A (001)-oriented film of ScN (thickness of about 9 Å, with substitution of the outermost Sc by In) was studied in HSEsol, where its electron affinity equals 3.31 eV. A 2D form of GaSe (space group P-6m2, hexagonal) (1-layer) was studied in PBE+D3(BJ), where its electron affinity equals 3.80 eV. As measured, GaSe (phase not stated) has an electron affinity of 3.35 eV. A sheet of Ge2SSe (space group Pmc21) (1 layer) was studied in HSE06@PBE, where its electron affinity equals 3.08 eV. Within DFT-LDA, a (001) slab of alpha-cristobalite SiO2 (d_slab = 8.9 Å) is found to have an electron affinity of 4.89 eV. In experiments on SiO2 (phase not stated), the electron affinity is 0.9 eV. A 2D form of Zn2PBr (space group P3m1, trigonal) (4 layers thick) was studied in r²SCAN+D3(BJ) (remark: doubtful), where its electron affinity equals 3.81 eV. Within GGA-PBEsol, a (010) slab of HfGeO4 (space group Cmmm, orthorhombic) (d_slab = 13.4 Å) is found to have an electron affinity of 6.27 eV. A (11-20) slab of GaAlNAs (space group R3m, rhombohedral) (d_slab = 3.5 Å) was studied in GGA-PBE, where its electron affinity equals 3.28 eV. Within r²SCAN+D3(BJ), a 2D form of skippenite (Bi2Se2Te) (space group R-3m, rhombohedral) (3 layers thick) is found to have an electron affinity of 4.73 eV. Within PBE0@PBE, a (110) slab of vacancy-ordered double perovskite Cs2PtBr6 (d_slab = 15.0 Å) is found to have an electron affinity of 4.51 eV. A (11-20) slab of InGaNAs (space group R3m, rhombohedral) (d_slab = 7.2 Å) was studied in GGA-PBEsol, where its electron affinity equals 4.37 eV. A 2D form of BiSbTe3 (space group P21/m, monoclinic) (1-layer) was studied in PBE+D3(BJ), where its electron affinity equals 4.21 eV. Within MS2, the (11-20) surface of Li2TaNbO6 (space group R-3) (10.4 Å film) (remark: doubtful: the cells may differ in a second way, such as a distortion that only some of them made, so their differences needn't come from the stated change) is found to have an electron affinity of 3.58 eV. Within PBE+D3, a (10-10) slab of wurtzite AlN (space group P63mc, hexagonal) (d_slab = 13.5 Å) is found to have an electron affinity of 2.79 eV. When AlN (wurtzite, P63mc) is measured, the electron affinity is 1.9 eV (298 K). Within GGA-PBEsol, a (010) slab of Ga2Al3P5 (space group Cm, monoclinic) (d_slab = 5.8 Å) is found to have an electron affinity of 5.20 eV. Within DFT-LDA, a 2D form of β-GaS (1-layer) is found to have an electron affinity of 3.89 eV. Within r²SCAN, a (11-20) slab of delafossite CuGaO2 (d_slab = 7.4 Å) is found to have an electron affinity of 3.77 eV.